Ti2AgAu in P2/m, 2:2 superlattice | GGA-PBEsol | total magnetic moment per atom 0.2 μ_B/atom
MnCoNi2 in P4/mmm | rSCAN | total magnetic moment per atom 1.6 μ_B/atom
GdLuTi4Ir4 in P4/mmm, 1 + 1 superlattice | HSE | total magnetic moment per atom 0.9 μ_B/atom
FeCo2Ir2ZnGa2 in P4mm, 1:1 superlattice | DFT-LDA | total magnetic moment per atom 0.6 μ_B/atom
MnMoCo2Ni4 in P4/mmm, 1 + 1 superlattice | DFT-LDA | total magnetic moment per atom 0.5 μ_B/atom
WCo4Pt in F-43m | r²SCAN | total magnetic moment per atom 1.0 μ_B/atom
CrMnO4 in Cmcm | mTASK (remark: not the ground state) | total magnetic moment per atom 0.8 μ_B/atom [observed: Mn0.5Cr0.5O2 (alloy, orthorhombically distorted rutile, CaCl2 type, Pnnm): saturation moment per atom 0.107 μB]
SmInTeSe in R3m, 1:1 superlattice | PBEsol+SOC | total magnetic moment per atom 1.4 μ_B/atom
Ba2CrWNi2As4 in C222, 1:1 superlattice | TM | total magnetic moment per atom 0.4 μ_B/atom
Gd2MoO2 in I4/mmm | r²SCAN | total magnetic moment per atom 3.6 μ_B/atom
L12 FePt3 in Pm-3m | WC (remark: not the ground state) | total magnetic moment per atom 1.1 μ_B/atom [observed: FePt3 (disordered, Fm-3m): saturation moment per atom 1 μB (disordered by plastic deformation, 24.9 at.% Fe)]
VMoSe2Te2 in P3m1 | r2SCAN+rVV10 | total magnetic moment per atom 0.2 μ_B/atom